Calculated properties

HfGeO4 (I41/amd) | WC (remark: doubtful: it includes the strain energy of another functional's geometry) | formation energy from the elements: -2.6 eV atom⁻¹
AlSbO4 (aluminium antimonate) (Cmcm) | r2SCAN meta-GGA | formation energy from the elements: -2.0 eV atom⁻¹
Ag2Ba (P6/mmm) | mBEEF | formation energy from the elements: -0.4 eV atom⁻¹
NiGeF6 (R-3) | DFT-LDA (remark: doubtful: it includes the strain energy of another functional's geometry) | formation energy from the elements: -2.3 eV atom⁻¹
Zn3MgTeSe3 (Pm) | DFT (PBEsol) | formation energy from the elements: -0.7 eV atom⁻¹
CrGeN2 (P6_3/mmc) | PET-OMat-S (machine-learned potential) | formation energy from the elements: 0.0 eV atom⁻¹
Cd3Zr (P4/mmm) | PET-OMat-S (machine-learned potential) | formation energy from the elements: -0.1 eV atom⁻¹
Cu2ScLaO4 (P-3m1) | AM05 | formation energy from the elements: -2.2 eV atom⁻¹
MgCd2ZnO4 (R3m) | DFT (PBEsol) | formation energy from the elements: -1.5 eV atom⁻¹
BeHg6S2Se5 (R3m) | MACE-MPA-0+D3(BJ) (machine-learned potential) | formation energy from the elements: -0.2 eV atom⁻¹
AlY2ScO6 (C2/m) | DFT (PBEsol) | formation energy from the elements: -3.5 eV atom⁻¹
Al3In2N5 (I-4m2) | r²SCAN+D4 | formation energy from the elements: -1.0 eV atom⁻¹
Rh4As4SeS3 (Cm) | DFT-LDA (remark: doubtful: it includes the strain energy of another functional's geometry) | formation energy from the elements: -0.7 eV atom⁻¹
Ir2HfY (P4/mmm) | HSE06 hybrid DFT (remark: doubtful: it includes the strain energy of another functional's geometry) | formation energy from the elements: -1.0 eV atom⁻¹
PtZrO4 (I4_1md) | HSE06 hybrid DFT | formation energy from the elements: -2.0 eV atom⁻¹
FeSi-type SnRh | r²SCAN+rVV10 (remark: doubtful: it includes the strain energy of another functional's geometry) | formation energy from the elements: -0.5 eV atom⁻¹
Au3Ba (R-3m) | SOGGA11 | formation energy from the elements: -0.5 eV atom⁻¹
LuY3O6 (P3m1) | MACE-MPA-0 (machine-learned potential) | formation energy from the elements: -3.7 eV atom⁻¹
TiCu3S2Te2 (Cmm2) | HSE06 hybrid DFT (remark: doubtful: it includes the strain energy of another functional's geometry) | formation energy from the elements: -0.6 eV atom⁻¹
Al2In5As5Sb2 (R3m) | DFT-LDA (remark: doubtful: it includes the strain energy of another functional's geometry) | formation energy from the elements: -0.2 eV atom⁻¹
AlAu2Hf (P6_3/mmc) | vdW-DF2 | formation energy from the elements: -0.4 eV atom⁻¹
Sn3SSe2 (C2/c) | r²SCAN+rVV10 | formation energy from the elements: -0.5 eV atom⁻¹
TlCaO6Cl (P312) | MACE-MPA-0 (machine-learned potential) | formation energy from the elements: -0.6 eV atom⁻¹
PtTe (R3m) | rSCAN (remark: doubtful: it includes the strain energy of another functional's geometry) | formation energy from the elements: -0.3 eV atom⁻¹
SnAlTi6 (P4/mmm) | DFT (PBEsol) | formation energy from the elements: -0.3 eV atom⁻¹
Hg2Cd4Se2Te3S (C2) | r2SCAN meta-GGA | formation energy from the elements: -0.5 eV atom⁻¹
IrLiK2H6 (P-3m1) | DFT (PBEsol) | formation energy from the elements: -0.5 eV atom⁻¹
Ni3IrY2 (R-3m) | AM05 | formation energy from the elements: -0.5 eV atom⁻¹
PbSnBa2O6 (C2/m) | vdW-DF-cx | formation energy from the elements: -2.2 eV atom⁻¹
SrSiAs2 (I-42d) | PET-OMat-S (machine-learned potential) | formation energy from the elements: -0.6 eV atom⁻¹
NiHfSi2 (Pmn2_1) | TM | formation energy from the elements: -0.7 eV atom⁻¹
W2TaN3 (Cm) | PET-MAD-S 1.6 (machine-learned potential) | formation energy from the elements: -0.6 eV atom⁻¹